We ran HSE on Cs2ThBr6 (space group Fm-3m) and found that its calculated bandgap is 5.25 eV.
We ran a learned potential, harmonic, on a structure that the potential relaxed and DFT didn't on Na2PdF4 (space group P4/mmm) (element: Na) and found that its MLIP-predicted lowest ω_opt(Γ) (< 0 if imaginary) is -84 cm⁻¹, its MLIP highest zone-center phonon frequency without the non-analytical correction is 584 cm⁻¹, its phonon ω_min over cell-doubling q (ML potential, < 0 if imaginary) is -98 cm⁻¹, its MLIP minimum phonon frequency ω_min (negative if imaginary, otherwise 0) is -98 cm⁻¹ and its maximum phonon frequency (machine-learning potential) is 631 cm⁻¹.
When TlBa2TaO6 (space group I4/m) is calculated with r²SCAN, the density ρ is 8.40 g/cm³ and the cohesive energy is 5.79 eV/atom.
When SrBiO2Cl (space group I4mm) is calculated with HSE, the formation energy is -2.01 eV/atom.
When Al2 C1 N2 Si1 (space group Imm2, orthorhombic) is calculated with HSE, the calculated bandgap is 3.25 eV.
When Al1 B1 Cs2 S4 (space group C2, monoclinic) is calculated with DD-r²SCANH with spin-orbit coupling, the calculated bandgap is 5.64 eV.
We ran HSE on CsSn2I5 (space group I4/mcm) and found that its calculated bandgap is 2.06 eV.
When Au1 Na1 Zn1 (space group Pnma, orthorhombic) is calculated with r²SCAN+rVV10, for the best-conducting or the mean polarisation, the lowest plasmon energy (best-conducting or mean polarization) is 8.75 eV.
When cubic Laves phase LaAl2 (space group Fd-3m) is calculated with GGA-PBEsol, the phonon-limited resistivity along the most conductive direction at 300 K is 48.93 micro-ohm cm, the ratio of the largest to the smallest principal resistivity is 1.00, the ρ_ph(77 K) from Ziman's resistivity formula is 8.12 micro-ohm cm, the temperature coefficient of the phonon-limited resistivity at 300 K is 0.36 % per K, the electron momentum relaxation time at 300 K (Drude model) is 7.2 fs and the plasma frequency (PBEsol) is 3.73 eV.
We ran at 0 K, r²SCAN+rVV10 on CsMgSb (space group P-6m2) and found that its largest linear electro-optic coefficient at constant strain is 3.72 pm/V, its largest n³r at constant strain is 73.4 pm/V and its constant-strain n³r normalised by the permittivity along the field for the most favourable direction is 7.01 pm/V.
When Cl3 In1 Mg1 (space group Pm-3m, cubic) is calculated with r²SCAN, the formation energy is -1.67 eV/atom.
When Ag1 Rb2 Se4 V1 (space group Fddd, orthorhombic) is calculated with HSE, the calculated smallest direct gap is 2.10 eV.
We ran r²SCAN on La2 O4 Si1 Te1 (space group Pbcm, orthorhombic) and found that its r2SCAN-calculated ε_inf is 5.54.
When Y6Cu5Si7 (space group P-62m) is calculated with GGA-PBEsol, the total magnetic moment per atom is 0.00 μB per atom.
When BiMgO(BO3) (space group Pnma) is calculated with r²SCAN+rVV10, the density ρ is 6.50 g/cm³, the energy relative to the most stable decomposition products is 33 meV per atom and the cohesive energy is 5.46 eV/atom.
We ran isotropic Eliashberg theory in PBEsol on TcSn2 (space group I4/m) and found that its superconducting critical temperature T_c from the isotropic Eliashberg equations is 0.0 K.
When K2 O3 Sn2 (space group I213, cubic) is calculated with r²SCAN, of the electrons alone, at long wavelengths, the optical index n is 2.143 and the n_max − n_min is 0.000.
We ran r²SCAN+rVV10 on Ba1 Ra1 Sb1 (space group I4/mmm, tetragonal) and found that its formation energy is -1.04 eV/atom.
When Fe4 Ti3 Zn1 (space group Im-3m, cubic) is calculated with r²SCAN, the atomic volume is 13.4 Å^3/atom.
When Ag1 Br1 F4 (space group C2/m, monoclinic) is calculated with r²SCAN+rVV10, the total magnetic moment per atom is 0.00 μB per atom.
We ran HSE on In1 Li3 O3 (space group P-31m, trigonal) and found that its calculated bandgap is 4.69 eV.
When Ca1 Rh2 (space group Fd-3m, cubic) is calculated with GGA-PBEsol, the electron-phonon resistivity at 300 K is 79.2 micro-ohm cm.
When Cu1 K1 Te2 (space group P4/nmm, tetragonal) is calculated with r²SCAN+rVV10, the minimum optical phonon frequency at q = 0 is 24 cm⁻¹ and the highest zone-centre vibrational wavenumber excluding the longitudinal-optical (LO) shift is 161 cm⁻¹.
When Au1 In2 Sr1 (space group Cmcm, orthorhombic) is calculated with r²SCAN, the total magnetic moment per atom is 0.00 μB per atom.